Calculated properties

Crystal & Symmetry & Case & Method & Result \\
\hline
Ca2CuO4 & I4/mmm & - & PBEsol & enthalpy of formation -1.90 eV/atom \\
NaAlBiH & P63mc & - & evGW0@r2SCAN & computed minimum vertical band gap 1.917 eV \\
LaPt4Zn & P-6m2 & - & r2SCAN & ρλ figure of merit for c-axis transport 10.99 10⁻¹⁶ Ω m² \\
tetragonal TiRuHfSi2 & I-4m2, #119 & in the unit cell of HfRuNiSi2 & MACE-MPA-0 (machine-learned potential) & frequency of the lowest Γ-point optical mode (negative values denote imaginary frequencies) 86.28 cm^-1 \\